Relaxed structures from a DFT study of interstitial N near the interface of SiO2 on Si(001) (model 2)

They can include metastable forms and reference structures, such as a clean host or a free molecule. Learned potentials proposed many of the starting structures, and made any amorphous part.

A periodic cell (H6NO84Si167, charge +1), relaxed in r2SCAN:
258
Lattice="12.1738 0 0 0 12.1738 0 0.0833 -0.0539 29.9199" pbc="T T T"
H 12.145 8.187 0.055
Si 9.081 6.952 0.193
Si 7.036 10.748 0.533
Si 4.12 5.25 0.666
O 7.867 7.936 0.656
Si 0.948 0.408 0.804
O 8.618 5.578 0.916
H 3.536 1.238 1.127
Si 10.067 3.011 1.078
O 3.872 6.801 1.055
Si 11.176 7.76 1.079
O 2.058 11.425 1.14
Si 4.923 1.764 1.218
Si 0.03 4.098 1.216
Si 10.92 11.648 1.248
Si 7.326 8.846 1.929
O 2.996 9.105 1.885
Si 6.158 0.057 2.207
Si 8.743 4.598 2.221
Si 1.142 2.336 2.287
Si 4.748 3.764 2.369
Si 3.549 7.654 2.409
Si 9.929 1.154 2.47
Si 12.061 6.074 2.455
Si 11.001 9.66 2.455
Si 2.523 10.569 2.451
Si 6.749 4.288 3.531
Si 5.596 8.008 3.5
Si 7.937 0.673 3.626
Si 9.038 9.201 3.612
Si 4.362 11.506 3.609
Si 2.963 3.012 3.671
Si 1.8 6.685 3.697
Si 10.279 5.471 3.812
Si 0.64 10.232 3.818
Si 11.653 1.821 3.862
Si 6.14 6.143 4.896
Si 3.683 1.173 4.968
Si 7.317 2.491 4.981
Si 2.398 4.847 5.041
Si 9.646 7.365 5.036
Si 4.943 9.723 5.008
Si 8.496 11.008 5.01
Si 10.979 3.667 5.145
Si 0.052 12.117 5.118
Si 1.223 8.442 5.158
Si 5.493 1.845 6.34
Si 4.295 5.493 6.298
Si 1.895 0.578 6.407
Si 9.12 3.051 6.415
Si 7.868 6.731 6.406
Si 11.503 7.908 6.427
Si 3.1 9.113 6.39
Si 6.706 10.377 6.396
Si 10.339 11.56 6.394
Si 0.621 4.286 6.475
Si 6.096 0.028 7.731
Si 4.885 3.674 7.706
Si 3.677 7.29 7.724
Si 9.745 1.214 7.756
Si 1.251 2.414 7.76
Si 8.51 4.892 7.753
Si 12.146 6.107 7.805
Si 7.294 8.565 7.774
Si 10.941 9.755 7.775
Si 2.48 10.938 7.766
Si 7.926 0.597 9.1
Si 11.588 1.804 9.117
Si 3.065 3.059 9.104
Si 6.697 4.264 9.108
Si 10.325 5.484 9.146
Si 1.833 6.74 9.106
Si 5.458 7.943 9.104
Si 9.124 9.171 9.142
Si 0.617 10.365 9.113
Si 4.284 11.6 9.11
Si 7.292 2.397 10.446
Si 2.437 4.9 10.441
Si 6.087 6.121 10.435
Si 12.2 -0.005 10.521
Si 3.655 1.231 10.489
Si 10.951 3.627 10.464
Si 9.728 7.343 10.476
Si 1.22 8.561 10.491
Si 4.875 9.782 10.463
Si 8.555 11.006 10.53
Si 5.486 1.8 11.842
Si 9.118 2.97 11.795
Si 0.604 4.294 11.793
Si 4.275 5.496 11.788
Si 7.886 6.765 11.801
Si 11.538 7.973 11.846
Si 3.042 9.228 11.831
Si 6.697 10.385 11.821
Si 1.849 0.612 11.895
Si 10.403 11.588 11.944
Si 8.421 4.832 13.005
Si 4.904 3.662 13.146
Si 12.097 6.104 13.137
Si 3.684 7.367 13.077
Si 1.262 2.513 13.174
Si 7.341 8.612 13.194
Si 6.051 12.142 13.235
Si 9.769 1.261 13.311
Si 10.986 9.743 13.336
Si 2.445 10.976 13.334
Si 1.808 6.803 14.336
Si 10.147 5.487 14.352
Si 3.117 3.044 14.515
Si 6.72 4.257 14.503
Si 5.491 7.971 14.464
Si 7.887 0.515 14.576
Si 11.678 2.03 14.634
Si 9.118 9.18 14.689
Si 4.29 11.523 14.729
Si 0.619 10.392 14.759
Si 2.641 5.072 15.624
Si 7.375 2.413 15.812
Si 6.26 6.187 15.761
Si 9.234 7.101 15.808
Si 12.165 0.191 16.022
Si 3.687 1.275 15.988
Si 10.703 3.896 16
Si 1.307 8.417 15.973
Si 4.894 9.594 16.078
Si 8.489 10.98 16.137
O 7.736 6.654 16.409
O 12.219 7.787 16.821
Si 0.911 4.362 16.971
N 11.561 5.105 17.066
Si 4.242 6.066 17.062
Si 10.113 0.213 17.236
Si 5.595 1.984 17.211
Si 9.249 2.506 17.249
Si 11.029 6.773 17.259
Si 3.297 8.28 17.308
Si 1.856 0.735 17.373
Si 6.737 9.987 17.516
O 5.411 3.385 18.021
H 2.25 11.715 18.16
O 6.067 0.907 18.328
Si 1.578 2.771 18.546
O 8.945 3.184 18.718
Si 4.322 4.379 18.681
O 10.744 7.107 18.822
O 10.479 9.806 18.766
O 3.07 8.558 18.913
O 2.987 3.487 18.957
Si 6.015 11.617 19.008
Si 10.646 11.362 19.254
Si 7.063 8.485 19.424
O 6.28 7.038 19.455
Si 10.213 8.431 19.593
O 4.52 11.391 19.598
O 0.589 2.875 19.809
O 8.625 8.272 19.826
O 12.164 11.637 19.791
O 4.862 4.895 20.107
O 7.054 11.573 20.247
Si 8.911 3.029 20.334
Si 3.004 8.329 20.524
H 6.415 9.228 20.525
O 9.663 11.704 20.501
Si 5.412 6.317 20.648
O 8.102 1.701 20.737
O 2.359 0.015 20.823
O 10.408 2.838 20.881
O 1.508 7.884 20.942
O 11.066 8.617 20.94
Si 8.25 0.122 21.045
O 8.23 4.318 21.029
O 4.128 7.251 20.996
Si 3.696 11.274 20.984
Si 11.966 2.694 21.204
O 3.304 9.733 21.244
Si 0.781 12.037 21.162
Si 0.085 7.854 21.723
O 0.172 1.232 21.763
O 11.787 6.313 21.778
O 6.357 5.947 21.912
O 4.614 11.749 22.215
O 0.178 3.791 22.301
Si 7.332 4.71 22.333
O 0.654 10.891 22.262
H 8.144 12.033 22.478
O 6.519 3.377 22.771
Si 12.045 5.236 22.945
O 0.141 8.565 23.185
O 8.241 5.157 23.598
Si 12.231 10.146 23.555
O 1.171 5.75 23.728
Si 4.61 -0.015 23.778
O 4.933 1.557 23.827
O 10.722 10.694 23.777
O 10.816 5.256 23.973
Si 6.104 2.607 24.137
O 3.145 11.843 24.384
Si 9.444 4.742 24.612
O 5.73 11.373 24.619
O 9.579 3.128 24.718
O 7.352 1.808 24.809
O 8.223 10.598 24.775
O 6.324 8.857 24.948
O 0.971 10.446 24.86
O 3.254 5.161 25.023
O 5.606 6.332 24.956
Si 9.744 11.054 25.021
O 5.532 3.719 25.148
O 9.685 0.497 25.22
Si 1.673 5.372 25.202
Si 6.74 10.364 25.349
Si 8.853 1.873 25.431
Si 4.76 5.073 25.522
Si 2.394 10.931 25.48
O 0.977 3.955 25.619
Si 6.061 7.578 25.881
O 3.321 9.667 25.881
O 9.232 5.418 26.07
O 1.313 6.6 26.199
O 10.331 10.146 26.22
O 2.922 2.426 26.561
O 7.408 7.219 26.697
O 0.458 1.533 26.813
Si 1.387 2.885 26.774
O 4.886 7.893 26.946
O 2.157 11.729 26.861
O 8.775 2.204 27.009
O 6.681 10.523 26.979
O 4.743 5.163 27.137
H 3.634 2.636 27.176
Si 8.303 6.002 27.264
Si 3.749 8.974 27.291
O 12.039 8.48 27.495
Si 1.113 7.411 27.59
Si 11.146 9.85 27.571
Si 0.917 0.207 27.661
O 7.325 4.801 27.765
O 2.447 8.272 27.942
O 12.022 11.187 27.853
O 5.445 2.914 28.086
O 1.159 3.666 28.155
Si 5.79 4.505 28.163
O 5.511 0.287 28.26
O 4.424 10.047 28.315
Si 5.839 10.86 28.352
O 9.3 0.139 28.485
Si 8.886 1.706 28.526
O 9.172 6.586 28.508
O 0.927 6.26 28.732
O 10.018 9.77 28.76
Si 5.874 1.666 29.039
O 1.296 0.726 29.153
O 7.469 1.801 29.294
Si 1.326 4.772 29.299
O 9.884 2.642 29.389
O 5.514 5.122 29.623
Si 9.406 11.082 29.574
O 2.898 4.714 29.752

A periodic cell (H6NO84Si167, charge +1), relaxed in HSE06:
258
Lattice="12.1738 0 0 0 12.1738 0 0.0833 -0.0539 29.9199" pbc="T T T"
H 12.13 8.174 0.082
Si 9.062 6.935 0.215
Si 7.035 10.74 0.564
Si 4.13 5.263 0.698
O 7.858 7.914 0.704
Si 0.95 0.399 0.852
O 8.631 5.56 0.946
Si 10.069 3.003 1.124
O 3.943 6.813 1.107
Si 11.164 7.746 1.106
H 3.546 1.231 1.2
O 2.067 11.429 1.19
Si 4.935 1.758 1.26
Si 0.029 4.091 1.251
Si 10.927 11.633 1.295
O 3.019 9.106 1.925
Si 7.336 8.841 1.968
Si 6.174 0.05 2.241
Si 1.153 2.335 2.318
Si 8.759 4.595 2.261
Si 4.766 3.765 2.392
Si 9.947 1.144 2.514
Si 12.071 6.07 2.484
Si 3.577 7.66 2.45
Si 11.017 9.642 2.493
Si 2.54 10.566 2.491
Si 5.618 8.017 3.547
Si 6.764 4.282 3.557
Si 9.055 9.191 3.645
Si 4.383 11.502 3.645
Si 7.955 0.662 3.661
Si 2.982 3.01 3.695
Si 1.819 6.68 3.72
Si 10.298 5.466 3.844
Si 11.674 1.814 3.897
Si 0.661 10.216 3.856
Si 6.163 6.136 4.92
Si 3.707 1.173 4.994
Si 7.339 2.487 5.004
Si 8.521 10.998 5.041
Si 2.422 4.844 5.064
Si 9.67 7.359 5.066
Si 4.971 9.727 5.053
Si 0.077 12.107 5.148
Si 11.002 3.662 5.172
Si 1.258 8.428 5.196
Si 4.323 5.49 6.321
Si 1.924 0.567 6.433
Si 5.52 1.846 6.36
Si 9.143 3.041 6.436
Si 7.892 6.711 6.424
Si 3.138 9.098 6.435
Si 6.739 10.372 6.433
Si 10.365 11.543 6.422
Si 0.648 4.277 6.496
Si 11.533 7.892 6.454
Si 6.135 0.038 7.748
Si 4.922 3.675 7.726
Si 9.774 1.204 7.77
Si 1.285 2.407 7.779
Si 8.539 4.88 7.776
Si 12.177 6.09 7.831
Si 3.728 7.274 7.772
Si 7.319 8.538 7.787
Si 10.971 9.734 7.8
Si 2.513 10.93 7.797
Si 7.961 0.604 9.121
Si 11.619 1.791 9.123
Si 3.106 3.054 9.115
Si 6.73 4.261 9.136
Si 1.869 6.719 9.128
Si 9.145 9.125 9.145
Si 0.646 10.346 9.138
Si 4.333 11.598 9.12
Si 10.355 5.462 9.168
Si 5.521 7.914 9.161
Si 0.045 -0.015 10.528
Si 3.706 1.23 10.493
Si 7.337 2.41 10.477
Si 10.982 3.603 10.478
Si 2.486 4.883 10.462
Si 6.173 6.096 10.515
Si 9.764 7.314 10.502
Si 1.256 8.534 10.509
Si 4.929 9.785 10.472
Si 8.568 10.965 10.493
Si 9.164 2.962 11.839
Si 0.645 4.26 11.789
Si 4.319 5.496 11.819
Si 3.092 9.226 11.812
Si 6.748 10.378 11.841
Si 1.891 0.608 11.87
Si 5.53 1.807 11.861
Si 7.997 6.702 11.913
Si 11.574 7.934 11.863
Si 10.383 11.531 11.891
Si 12.174 6.066 13.14
Si 3.766 7.402 13.082
Si 1.264 2.467 13.162
Si 4.96 3.67 13.175
Si 8.636 4.797 13.187
Si 7.423 8.611 13.214
Si 9.706 1.146 13.258
Si 11.009 9.732 13.303
Si 2.459 10.968 13.293
Si 6.07 12.139 13.25
Si 1.856 6.862 14.288
Si 11.608 1.797 14.477
Si 3.121 3.061 14.494
Si 6.8 4.273 14.543
Si 5.58 7.994 14.49
Si 10.445 5.35 14.605
Si 7.846 0.53 14.656
Si 9.195 9.168 14.707
Si 0.634 10.383 14.7
Si 4.285 11.496 14.688
Si 2.821 5.169 15.495
Si 6.499 6.253 15.778
Si 3.645 1.24 15.911
Si 7.308 2.457 15.931
Si 9.537 7.112 15.86
Si 1.23 8.445 15.918
Si 12.115 0.099 15.996
Si 11.04 3.461 15.999
Si 4.898 9.608 16.082
Si 8.477 10.952 16.173
O 7.995 6.677 16.419
Si 4.394 6.174 16.923
N 0.257 3.577 17.09
Si 1.264 4.95 17.14
Si 11.604 7.436 17.129
Si 5.422 1.963 17.244
Si 9.269 2.533 17.235
Si 3.256 8.294 17.246
Si 10.079 0.217 17.268
Si 1.811 0.74 17.296
Si 6.726 9.954 17.568
O 0.345 6.155 17.67
O 4.773 3.168 18.154
H 2.193 11.831 18.226
O 6.005 0.875 18.289
Si 1.111 2.729 18.316
O 2.273 4.127 18.401
Si 4.004 4.531 18.502
O 11.263 8.19 18.509
O 9.062 3.307 18.685
O 2.999 8.52 18.855
Si 5.999 11.619 19.043
O 9.782 10.161 19.268
O 8.752 7.811 19.412
Si 7.18 8.307 19.354
Si 10.446 11.624 19.443
O 6.159 7.014 19.476
Si 10.146 8.631 19.569
O 4.502 11.408 19.631
O 0.436 2.814 19.758
O 12.019 11.637 19.886
O 4.444 4.984 19.985
Si 8.851 3.178 20.287
O 7.052 11.672 20.273
Si 2.879 8.359 20.469
O 7.85 1.955 20.585
Si 5.201 6.299 20.607
H 6.925 9.1 20.577
O 9.627 0.101 20.676
O 2.282 0.043 20.798
O 1.369 7.957 20.871
O 10.287 2.905 20.968
O 8.174 4.471 20.984
O 3.999 7.307 21.003
O 10.877 8.584 20.992
Si 3.615 11.295 20.976
Si 8.091 0.436 21.073
Si 11.861 2.719 21.202
O 3.184 9.764 21.173
Si 0.714 12.077 21.199
Si 12.153 7.889 21.705
O 0.116 1.284 21.782
O 11.744 6.336 21.776
O 6.112 5.81 21.852
O 0.159 3.84 22.236
O 4.508 11.722 22.236
Si 7.242 4.721 22.302
O 0.632 10.964 22.33
H 7.91 0.266 22.514
O 6.557 3.328 22.77
Si 11.98 5.25 22.933
O 0.084 8.607 23.157
O 8.136 5.224 23.561
Si 12.196 10.173 23.585
Si 4.561 -0.023 23.791
O 4.91 1.544 23.796
O 1.075 5.752 23.764
O 10.689 10.715 23.818
O 10.716 5.234 23.913
Si 6.061 2.604 24.136
O 3.111 11.86 24.434
Si 9.335 4.781 24.577
O 5.693 11.365 24.61
O 9.442 3.169 24.71
O 8.184 10.607 24.801
O 7.263 1.823 24.902
O 0.946 10.432 24.889
O 3.181 5.213 25.041
O 5.551 6.349 24.973
O 6.287 8.861 24.977
Si 9.699 11.081 25.048
O 5.434 3.744 25.071
O 9.618 0.527 25.215
Si 1.599 5.392 25.233
Si 6.699 10.371 25.368
Si 8.787 1.899 25.462
Si 4.692 5.09 25.514
Si 2.355 10.941 25.517
O 0.923 3.975 25.671
Si 6.007 7.586 25.907
O 3.285 9.688 25.929
O 9.156 5.469 26.035
O 1.239 6.623 26.221
O 10.291 10.194 26.258
O 2.889 2.442 26.526
O 7.343 7.23 26.737
Si 1.367 2.899 26.806
O 0.428 1.558 26.882
O 2.109 11.748 26.888
O 8.794 2.212 27.042
O 4.828 7.89 26.965
O 6.631 10.539 26.993
O 4.704 5.134 27.128
H 3.6 2.575 27.158
Si 8.251 6.01 27.271
Si 3.708 8.979 27.329
O 11.997 8.503 27.525
Si 1.063 7.425 27.618
Si 11.109 9.874 27.602
Si 0.884 0.221 27.708
O 7.282 4.792 27.745
O 11.989 11.204 27.891
O 2.401 8.279 27.966
O 5.411 2.897 28.101
O 1.215 3.676 28.196
Si 5.753 4.487 28.156
O 5.476 0.276 28.311
O 4.405 10.03 28.357
Si 5.814 10.853 28.385
O 9.294 0.155 28.546
O 9.12 6.568 28.526
Si 8.877 1.717 28.563
O 0.889 6.263 28.749
O 9.992 9.785 28.794
Si 5.852 1.661 29.065
O 1.283 0.714 29.2
O 7.445 1.805 29.296
Si 1.315 4.791 29.336
O 9.858 2.651 29.44
O 5.486 5.11 29.612
Si 9.397 11.092 29.623
O 2.868 4.776 29.832

A periodic cell (H6NO84Si167, net moment 1 μB), relaxed in HSE06:
258
Lattice="12.1738 0 0 0 12.1738 0 0.0833 -0.0539 29.9199" pbc="T T T"
H 12.105 8.159 0.07
Si 9.052 6.937 0.224
Si 7.034 10.738 0.551
Si 4.109 5.243 0.685
O 7.84 7.918 0.688
Si 0.939 0.399 0.829
O 8.601 5.563 0.945
Si 10.051 3.002 1.103
O 3.883 6.791 1.084
Si 11.147 7.745 1.107
H 3.53 1.222 1.165
Si 4.918 1.748 1.242
Si 0.01 4.092 1.24
O 2.049 11.423 1.166
Si 10.916 11.635 1.278
O 2.987 9.096 1.901
Si 7.312 8.839 1.956
Si 6.156 0.043 2.225
Si 8.735 4.586 2.25
Si 1.13 2.331 2.301
Si 4.744 3.752 2.381
Si 3.542 7.649 2.429
Si 9.922 1.144 2.491
Si 12.044 6.065 2.479
Si 10.991 9.647 2.479
Si 2.516 10.558 2.469
Si 6.739 4.274 3.548
Si 5.586 8.006 3.519
Si 7.931 0.663 3.644
Si 9.027 9.193 3.631
Si 4.357 11.494 3.621
Si 2.955 3.002 3.679
Si 1.79 6.677 3.709
Si 10.268 5.461 3.834
Si 0.633 10.22 3.833
Si 11.646 1.815 3.877
Si 6.13 6.131 4.903
Si 3.677 1.164 4.974
Si 7.308 2.48 4.996
Si 2.388 4.837 5.047
Si 9.634 7.357 5.05
Si 4.936 9.717 5.024
Si 8.488 11 5.025
Si 0.045 12.108 5.126
Si 10.971 3.657 5.159
Si 1.216 8.431 5.171
Si 5.482 1.835 6.347
Si 4.286 5.482 6.301
Si 1.89 0.569 6.411
Si 9.112 3.039 6.425
Si 7.855 6.715 6.41
Si 11.495 7.897 6.434
Si 3.094 9.102 6.398
Si 6.698 10.368 6.408
Si 10.334 11.549 6.401
Si 0.615 4.277 6.483
Si 6.085 0.02 7.736
Si 4.876 3.665 7.709
Si 3.669 7.277 7.728
Si 9.74 1.202 7.758
Si 1.246 2.404 7.763
Si 8.501 4.881 7.758
Si 12.139 6.097 7.81
Si 7.281 8.546 7.771
Si 10.934 9.742 7.778
Si 2.474 10.928 7.766
Si 7.92 0.584 9.095
Si 11.583 1.792 9.115
Si 3.058 3.051 9.106
Si 6.686 4.254 9.107
Si 10.318 5.472 9.146
Si 1.826 6.73 9.109
Si 5.45 7.93 9.104
Si 9.111 9.145 9.129
Si 0.613 10.354 9.108
Si 4.273 11.592 9.112
Si 7.287 2.387 10.435
Si 2.43 4.891 10.442
Si 6.082 6.112 10.434
Si 12.195 -0.02 10.512
Si 3.643 1.222 10.489
Si 10.944 3.615 10.457
Si 9.725 7.331 10.475
Si 1.213 8.553 10.488
Si 4.863 9.77 10.457
Si 8.542 10.976 10.502
Si 5.482 1.792 11.829
Si 9.113 2.949 11.781
Si 0.595 4.281 11.787
Si 4.271 5.49 11.784
Si 7.886 6.746 11.799
Si 11.538 7.96 11.844
Si 3.033 9.219 11.826
Si 6.689 10.374 11.804
Si 1.833 0.614 11.895
Si 10.383 11.548 11.899
Si 8.436 4.816 12.997
Si 4.901 3.652 13.13
Si 12.089 6.09 13.128
Si 3.675 7.36 13.074
Si 9.766 1.204 13.248
Si 1.225 2.503 13.176
Si 7.341 8.607 13.174
Si 6.039 12.13 13.218
Si 10.987 9.738 13.321
Si 2.436 10.973 13.32
Si 1.802 6.781 14.329
Si 10.159 5.458 14.359
Si 5.492 7.969 14.443
Si 7.891 0.502 14.53
Si 3.101 3.063 14.484
Si 6.725 4.247 14.479
Si 11.594 2.013 14.587
Si 9.116 9.174 14.667
Si 4.278 11.529 14.713
Si 0.619 10.395 14.75
Si 2.629 5.057 15.626
Si 6.274 6.187 15.733
Si 7.411 2.4 15.771
Si 9.25 7.098 15.78
Si 3.682 1.302 15.949
Si 12.176 0.213 15.981
Si 10.79 3.887 15.989
Si 1.299 8.407 15.953
Si 4.894 9.596 16.055
Si 8.499 10.988 16.1
O 7.747 6.661 16.371
O 12.214 7.813 16.819
Si 0.875 4.322 16.921
Si 4.253 6.073 17.005
N 11.54 5.137 17.081
Si 10.128 0.227 17.189
Si 5.607 2.006 17.151
Si 9.288 2.524 17.204
Si 11.034 6.779 17.254
Si 3.301 8.268 17.274
Si 1.848 0.813 17.351
Si 6.739 10.025 17.486
O 5.477 3.44 17.912
H 2.251 11.787 18.126
O 6.002 0.945 18.312
Si 1.643 2.868 18.538
Si 4.387 4.398 18.622
O 8.898 3.138 18.689
O 10.535 9.833 18.746
O 10.717 7.142 18.807
O 3.107 3.458 18.945
O 3.065 8.526 18.885
Si 6.009 11.655 18.979
Si 10.671 11.393 19.21
Si 7.089 8.555 19.411
O 6.332 7.1 19.456
Si 10.235 8.473 19.576
O 4.538 11.386 19.607
O 8.648 8.371 19.834
O 12.178 11.691 19.767
O 0.736 2.967 19.866
O 4.958 4.916 20.038
O 7.07 11.642 20.198
Si 8.952 3.033 20.301
Si 3.018 8.304 20.491
H 6.432 9.3 20.505
O 9.681 11.706 20.459
Si 5.462 6.336 20.61
O 2.373 0.005 20.833
O 8.187 1.717 20.811
O 10.481 2.886 20.756
O 1.532 7.851 20.94
O 11.1 8.631 20.919
Si 8.281 0.123 21.023
O 8.279 4.316 21.023
O 4.156 7.241 20.963
Si 3.7 11.254 20.976
Si 0.787 12.073 21.14
Si 12.014 2.744 21.178
O 3.302 9.713 21.209
O 0.195 1.275 21.738
Si 0.106 7.865 21.71
O 11.78 6.336 21.809
O 6.395 5.952 21.884
O 0.62 10.941 22.249
O 4.603 11.696 22.231
O 0.132 3.807 22.338
Si 7.359 4.71 22.306
H 8.162 11.964 22.441
O 6.53 3.389 22.751
Si 12.026 5.256 22.969
O 0.17 8.597 23.161
Si 12.236 10.172 23.536
O 8.25 5.143 23.592
Si 4.627 -0.028 23.776
O 4.972 1.539 23.788
O 1.158 5.752 23.755
O 10.722 10.688 23.795
O 10.808 5.289 24.011
Si 6.112 2.615 24.107
O 3.173 11.867 24.42
Si 9.437 4.755 24.628
O 5.744 11.365 24.625
O 7.361 1.845 24.808
O 9.592 3.146 24.76
O 0.984 10.477 24.835
O 8.228 10.587 24.806
O 3.238 5.175 25.045
O 5.597 6.329 24.961
O 6.329 8.849 24.972
Si 9.746 11.057 25.032
O 5.497 3.713 25.108
O 9.674 0.502 25.213
Si 1.658 5.375 25.225
Si 8.855 1.883 25.441
Si 6.742 10.357 25.367
Si 4.75 5.067 25.514
Si 2.391 10.952 25.485
O 0.972 3.96 25.652
Si 6.041 7.57 25.893
O 3.299 9.682 25.903
O 9.197 5.433 26.082
O 1.292 6.599 26.223
O 10.338 10.167 26.239
O 2.901 2.422 26.595
O 7.367 7.205 26.736
Si 1.373 2.89 26.806
O 0.442 1.542 26.854
O 4.85 7.885 26.936
O 2.135 11.742 26.866
O 8.774 2.18 27.024
O 6.669 10.522 26.994
O 4.749 5.141 27.128
H 3.618 2.629 27.2
Si 8.276 5.995 27.289
Si 3.73 8.975 27.3
O 12.028 8.486 27.516
Si 1.097 7.413 27.609
Si 11.14 9.858 27.592
Si 0.907 0.211 27.686
O 7.312 4.782 27.785
O 12.02 11.187 27.88
O 2.431 8.273 27.952
O 5.423 2.898 28.106
O 1.151 3.675 28.183
Si 5.775 4.486 28.17
O 5.489 0.27 28.287
O 4.425 10.026 28.33
Si 5.832 10.848 28.371
O 9.299 0.139 28.525
Si 8.874 1.699 28.546
O 9.139 6.574 28.537
O 0.914 6.265 28.752
O 10.012 9.775 28.775
Si 5.855 1.649 29.057
O 1.288 0.715 29.179
O 7.449 1.785 29.295
Si 1.305 4.78 29.327
O 9.854 2.644 29.415
O 5.484 5.11 29.621
Si 9.403 11.079 29.603
O 2.869 4.726 29.793
